DFT results

## adsorbate-free Ru (0001) facet, surface Ru atom (bonded to 9 Ru, and to N and Hf of the adsorbate; 0.2 Å above the adsorbate-free surface's top heavy atom) beside intact adsorbed Hf(NMe2)4, coverage 0.99 per nm²
r²SCAN ΔSCF on r²SCAN+rVV10 geometries results
remark: its lab check passed, but had no case like this
Fermi-referenced Ru 3d5/2 XPS binding energy calibrated to a single measured peak: 279.76 eV
Ru 3d5/2 BE shift from the substrate signal: -0.23 eV
initial-state component of the Ru 3d5/2 binding energy shift with respect to the substrate line: -0.26 eV
core-hole screening contribution to the Ru 3d5/2 BE shift relative to the substrate signal: 0.03 eV